DFT results

| Compound | Symmetry | System | Theory | Remark | Result |
|---|---|---|---|---|---|
| polar orthorhombic (Pca21) Hf0.5Zr0.5O2 with Te on 3.12% of the cation sites | - | stress-free, one quasi-random Zr16Hf15TeO64 cell, uniform polarization reversal with the polar and spacer layers swapping roles | DFT (LDA) | not checked against measurements | ΔE between final and initial polarization states, E_final − E_initial, with dopants kept on their original sites 0.1 meV per formula unit; Psp (half the switching charge along c) 54.7 μC/cm2 |
| aqueous-phase Ge–H bond breaking induced by OH⁻ in the GeH(SiH3)F–H cluster representing SiGe | - | plus 3 explicit H2O, etchant conc. 1 M, proceeding associatively | PBE0-D3(BJ)/SMD//B3LYP-D4 | this method missed its lab check; in ωB97M-V/SMD it lies below a neighboring minimum, so is no barrier from that side | free energy of the H-transfer transition state TS3 relative to the isolated reactants at 25 °C 83.5 kJ mol⁻¹ |
| Pb-doped polar orthorhombic HfO2 (Pca2₁) with Pb on 3.12% of cation sites and charge-compensating vacancies on 1.56% of O sites | - | unstressed, one Hf31PbO63 SQS, uniform polarization inversion, polar → tetragonal → reversed polar | r2SCAN+rVV10 | the tetragonal structure is no minimum here, so the path may pass by others | VTS per cation 33.39 Å^3; calculated bandgap energy (at the transition state) 3.5 eV |
| Ga2O3 (amorphous) | - | O atom (neighbours Ga at 1.86 Å (which has 5 O), Ga at 1.90 Å (4 O), Ga at 1.95 Å (4 O); 2.54 Å from the defect) at interstitial H (charge 0; as H on metal; nearest metals Ga at 1.8 Å, Ga at 2.3 Å, Ga at 2.7 Å, Ga at 3.0 Å and Ga at 3.0 Å) | DFT (r2SCAN) | a learned potential made the glass; this form is never the stable one in HSE06 | s-orbital spin population in the atom's PAW sphere 0.005 electrons; p-projected spin density integrated over the atomic PAW sphere 0.041 electrons |
| a-Si3N4 with an areal density of 4.3 per nm² for NH2 and 4.3 per nm² for NH | - | reaction N-H* + Hf(NO3)4 → N-Hf(NO3)3* + HNO3, 1.16 nm² surface unit cell | HSE06-D3(BJ)//r2SCAN+rVV10 | r2SCAN+rVV10 missed its lab check on barriers; crowded by its periodic images; its edge-sharing tetrahedra may be unusually reactive; one patch of a glass that a learned potential made; the slab has a lower form | energy barrier with respect to the adsorbed state 1.06 eV; transition-state level, with the zero of energy at the separated reactants -0.79 eV |
| hydroxylated (101) face of α-cristobalite (SiO2) bearing 4.9 Q³ silanols per nm² | - | etch step (*O)2SiF2 + HCOOH(g) → (*O)SiF2(OCHO) + *OH (HCOOH breaking the Si-O back bond; once the site has reacted with 1 HF), 1.63 nm² supercell | r2SCAN+rVV10 | - | d(Si–O) of the new bond in the product 1.64 angstrom; d(O–H) of the new bond in the product 0.98 angstrom |
| gas-phase reaction SiF3(OEt) → SiHF3 + MeCHO | - | - | CCSD(T)//PBE0-D3(BJ) | not checked against measurements | enthalpy of reaction at 298 K 178.4 kJ mol⁻¹ |
| hexagonal Ru (ruthenium) | P63/mmc, hexagonal | Ti substitutional (Ti_Ru) | LAK + defect scattering theory | - | direction-averaged residual resistivity per atomic percent in the dilute limit 3.95 μΩ cm per at.% |